First-principles data

a-InGaZnO₄ obtained at a quenching rate of 3 K ps⁻¹, O atom (bonded to 1 In and 2 Ga; 3.19 Å from the defect) at an O vacancy holding one H (charge -1; as H on metal; the missing O was bonded to 1 Ga and 2 Zn; nearest metals Ga at 1.8 Å, Zn at 2.0 Å, Zn at 2.7 Å, Ga at 3.0 Å and Ga at 3.3 Å)
functional: r2SCAN
remark: such values missed their lab check; a learned potential made the glass; metals trap two of the electrons, and in HSE06 such forms are almost never as stable as charge +1; includes a lasting rearrangement of the glass
C_Q(¹⁷O): 5.68 MHz
electric field gradient asymmetry parameter: 0.33